[HSE06@PBE] Bi3PO7 (P-1): calculated band gap Eg = 3.41 eV
[DFT-PBE] ordered Sc0.8In0.2N (R-3m): calculated band gap Eg = 0.46 eV